{"formula": "Ta2CrFeRu2", "sg": "C2/m", "xc": "SevenNet-l3i5 (machine-learned potential)", "remark": "doubtful: the cell and its end members may not have kept one structure", "energy of mixing from Ta2CrFe3 and Ta2CrRu3 in the R-3m structure [meV/atom]": 2.973}
{"formula": "Ta2CrFe2Ru", "sg": "C2/m", "xc": "DFT-PBEsol", "remark": "doubtful: the cell and its end members may not have kept one structure", "energy of mixing from Ta2CrFe3 and Ta2CrRu3 in the R-3m structure [meV/atom]": -0.764}